- non-crystalline Si₂N₂O with functional groups at areal densities of 1.7 nm⁻² (NH₂), 3.4 nm⁻² (OH) and 3.4 nm⁻² (NH), etch step (*N)(*O)2SiF + HF(g) + NH3(g) → (*N)(*O)SiF2 + *OH + NH3(g) (HF breaking the Si-O back bond, with NH3 as the proton's relay), Si site, starting neighbours F 1.59 Å, O 1.62 Å, O 1.62 Å, N 1.70 Å, the 1.62 Å bond breaks, 1.18 nm² surface cell: rev-vdW-DF2//r2SCAN+rVV10 (remark: r2SCAN+rVV10 missed its lab check on barriers; a higher saddle may lie on the way; a proton is already shared or passed in the adsorbed state; its edge-sharing tetrahedra may be unusually reactive; one patch of a glass that a learned potential made; one site of one small amorphous model; the saddle covers only a later part of the step; the surface is metastable, as it has a lower form) activation energy from the adsorbed state 0.76 eV, overall energy barrier (largest increase from any state to a subsequent one, including desorption) 1.28 eV
- SiO₂(101) surface (α-cristobalite) bearing 4.9 OH/nm² as single silanols, reaction O-Mg(C5H5)* + O3 → O-Mg(C5H5O3)* (oxidant's insertion; following O-H* + MgCp2 → O-Mg(C5H5)* + CpH; the grafted Mg is bonded to one O and one OH of the surface), 1.63 nm² supercell: RPBE//r2SCAN+rVV10 (remark: not checked against measurements; a barrierless path may exist; a higher saddle may lie on the way; a spin crossing wasn't calculated; one determinant describes ozone poorly; other bonds change too; the saddle covers only part of the step; the saddle may be that of another motion) energy barrier measured from the start of the path -0.03 eV, saddle-point energy relative to the separated reactants -1.30 eV
- ZrO₂(1̄11) (monoclinic phase, bare surface), ligand transfer O* + BF3 → O-BF2* + F*, which hands F to a top Zr atom (originally bonded to 6 O), 1.33 nm² supercell: HSE06-D3(BJ)//r2SCAN+rVV10 (remark: not checked against measurements; a higher saddle may lie on the way; the ligand ends on another atom; the saddle covers only a later part of the step) activation energy from the adsorbed state 0.29 eV, transition-state energy vs. reactants at infinite separation -2.09 eV
- Ge(111), with one H on each top Ge atom, etch step (*Ge)SiH3 → *GeH + SiH2(g) (SiH2 leaving), 1.25 nm² cell: RPBE//r2SCAN+rVV10 (remark: r2SCAN+rVV10 missed its lab check on barriers; a lower path may exist; no saddle was found) energy barrier 2.57 eV
- otherwise hydrogen-terminated Ge(001) 2x1 surface, reaction SiH2Cl2(g) → SiHCl2* + H* (dissociative adsorption; SiHCl2 goes to the Sn atom and H to the Ge atom) at the two atoms of one dimer (bare Ge and bare Sn), 2.56 nm² supercell: rev-vdW-DF2//r2SCAN+rVV10 (remark: r2SCAN+rVV10 missed its lab check on barriers; one fragment hasn't reached its own site; the saddle may be that of another motion) Ea, largest rise from a local minimum to a saddle point 0.59 eV, saddle-point energy relative to the separated reactants 0.18 eV, energetic span δE, max(Ej − Ei) with state j after state i 0.59 eV
- β-Si₃N₄(0001) with surface group densities of 6.0 nm⁻² for NH₂ and 6.0 nm⁻² for NH, etch step (*N)2(*NH)Si(OH) + H2O(g) + NH3(g) → (*N)2Si(OH)2···*NH2 + NH3(g) (H2O adding across the Si-N back bond (to *NH), with NH3 as the proton's relay), cell area 1.50 nm²: r2SCAN+rVV10 (remark: this method missed its lab check on barriers; a higher saddle may lie on the way; a lower path may exist; the saddle covers only a later part of the step) activation energy from the adsorbed state 2.65 eV, relative TS energy (separated reactants = 0) 1.68 eV
- GaAs(110), with one OH on each top Ga and one H on each top As, reaction O-H* + TiCl4 → O-TiCl3* + HCl (first ligand exchange), 1.35 nm² cell: r2SCAN+rVV10 (remark: this method missed its lab check on barriers; a lower path may exist) activation energy from the adsorbed state 0.64 eV, saddle-point energy relative to the separated reactants -0.52 eV, energy barrier of the reverse surface reaction, from adsorbed products 0.43 eV, overall energy barrier including desorption (largest rise from any state to a later one) 0.64 eV
- bare (110) facet of GaSb, etch step (*Sb)2(*SbF)GaF → the surface without it + GaF(g) (GaF leaving; once the site has reacted with 1 F2), 1.58 nm² supercell: rev-vdW-DF2//r2SCAN+rVV10 (remark: not checked against measurements; it's only for a move to another site; the saddle may be that of another motion) activation barrier 1.26 eV, transition-state energy relative to the adsorbed products 0.73 eV, overall barrier including desorption (largest rise from any state to a later one) 1.26 eV
- AlN(101̄0) slab, otherwise clean, reaction GaCl2* + H* → GaCl* + HCl(g) (elimination from an adsorbed fragment; the group's Cl leaves with the other site's H) at two bonded surface atoms (Al-H and N-GaCl2), cell area 1.23 nm²: RPBE//r2SCAN+rVV10 (remark: not checked against measurements; the products lie above the transition state; the saddle covers only part of the step; the surface rearranged as it relaxed) activation energy 0.18 eV, overall energy barrier including desorption (largest rise from any state to a subsequent one) 1.46 eV
- Hf₂Si₂O₅N₂ (amorphous), reaction Hf-N + H2 → Hf-H + H-N of one molecule with one Hf-N bond, at a representative 2.22 Å Hf–N bond, with the attacked Hf coordinated by 3 O and 4 N, and the leaving N by 4 Hf at 94°, 112° and 113° to that bond: r2SCAN+rVV10 (remark: barely checked against measurements; a learned potential made the glass; other bonds change too; probably about 0.2 eV too low, to judge by coupled cluster on molecules; the search is unsure in glasses with a metal; the attacked bond doesn't fully break) ETS − E(lowest state of the molecule beside the bond) 1.95 eV
- Si(110) with a single hydrogen atom chemisorbed on each first-layer silicon atom, etch step (*Si)(*SiH)2SiBr + H2O(g) → (*Si)(*SiH)SiBr(OH) + *SiH2 (H2O breaking the Si-Si chain bond), cell area 1.25 nm²: rev-vdW-DF2//r2SCAN+rVV10 (remark: r2SCAN+rVV10 missed its lab check on barriers) activation energy from the adsorbed state 2.32 eV, relative TS energy (separated reactants = 0) 2.14 eV, reverse activation barrier 1.46 eV
- bare p(2×2)-reconstructed Si₀.₅Ge₀.₅(100) with buckled dimers, etch step CH3F(g) → CH3 (on 1 Ge) + F (on 1 Si) (CH3F breaking its C-F bond), cell area 1.22 nm²: r2SCAN+rVV10 (remark: not checked against measurements; one random arrangement of the alloy) activation energy from the adsorbed state 0.20 eV, relative TS energy (separated reactants = 0) -0.26 eV, reverse activation barrier 2.94 eV, overall barrier height (largest energy of any state relative to any preceding state) 0.20 eV
- (001) SnF₄, ligand transfer F* + AlCl(CH3)2 → Cl* + AlF(CH3)2, which hands Cl to a top Sn atom (originally bonded to 6 F), 1.65 nm² supercell: r2SCAN+rVV10 (remark: this method missed its lab check on barriers; a higher saddle may lie on the way) activation energy from the adsorbed state 0.28 eV, transition-state energy vs. reactants at infinite separation -1.22 eV, transition-state energy relative to the adsorbed products 0.55 eV, overall barrier including desorption (largest rise from any state to a later one) 1.25 eV
- bare zinc-blende ZnS(110), etch step (*F)(*S)(*SH)ZnF → the surface without it + ZnF2(g) (ZnF2 leaving; once the site has reacted with 2 HF), 1.22 nm² supercell: HSE06-D3(BJ)//r2SCAN+rVV10 (remark: not checked against measurements; no saddle was found) activation barrier 1.63 eV
- hydroxylated hexagonal La₂O₃(0001) at a coverage of 10.0 OH per nm², reaction O-Hf(C5H5)(NMe2)2* + H2O → O-Hf(C5H5)(NMe2)(OH)* + HNMe2 (co-reactant's ligand exchange; following O-H* + HfCp(NMe2)3 → O-Hf(C5H5)(NMe2)2* + HNMe2; the grafted Hf is bonded to one O and one OH of the surface), 1.20 nm² supercell: ωB97M-V//r2SCAN+rVV10 (remark: r2SCAN+rVV10 missed its lab check on barriers; the barrier may be largely the molecule's release from another site) Ea, largest rise from a local minimum to a saddle point 0.25 eV, saddle-point energy relative to the separated reactants -0.53 eV
- hydroxylated (001) surface of anatase TiO₂, bearing 4.7 terminal OH groups per square nanometre, reaction O-Ti(NMe2)3* → O-TiH(NMe2)2* + MeN=CH2 (β-hydride elimination; following O-H* + Ti(NMe2)4 → O-Ti(NMe2)3* + HNMe2; the grafted Ti is bonded to one O of the surface), 1.28 nm² supercell: rev-vdW-DF2//r2SCAN+rVV10 (remark: not checked against measurements; the saddle may be that of another motion; the starting surface has a lower form) activation barrier 2.08 eV, energy barrier of the reverse surface reaction, from adsorbed products 0.38 eV, overall energy barrier including desorption (largest rise from any state to a later one) 2.51 eV